Computed values

1. Ge2Si5 in Cm: DFT (PBEsol) d_min(Si–first shell) 2.347 Å, longest Si bond length in the first coordination shell 2.412 Å
2. TiPtPd2Si4 in #6: DFT (PBEsol) d_min(Si–first shell) 2.420 Å, longest Si bond length in the first coordination shell 2.714 Å
3. PbSi3C2Ge2 in #8: DFT (PBEsol) d_min(Si–first shell) 1.839 Å, longest Si bond length in the first coordination shell 1.949 Å
4. Ni8Ge3Si5 in #6: DFT (PBEsol) d_min(Si–first shell) 2.260 Å, longest Si bond length in the first coordination shell 2.730 Å
5. Si3Ge3N8 in #9: DFT (PBEsol) d_min(Si–first shell) 1.713 Å, longest Si bond length in the first coordination shell 1.765 Å
6. GeSi3C3Sn in Pm: DFT (r2SCAN) d_min(Si–first shell) 1.864 Å, longest Si bond length in the first coordination shell 2.025 Å
7. PtPdNi2Si4 in Pm: DFT (PBEsol) d_min(Si–first shell) 2.296 Å, longest Si bond length in the first coordination shell 2.734 Å
8. SnSi5Ge6 in #6: DFT (r2SCAN) d_min(Si–first shell) 2.362 Å, longest Si bond length in the first coordination shell 2.452 Å